Computed values

compound; symmetry; system; functional; remark; H–Sn separation averaged over 3 neighbours of the defect's hydrogen atom (72-site supercell, single-k-point sampling) [Å]
alpha-SnO; P4/nmm; vacancy of O next to interstitial H, charge +1, Cs but nearly D2d symmetry; PBEsol at r2SCAN's lattice; the H fills the vacancy; 2.318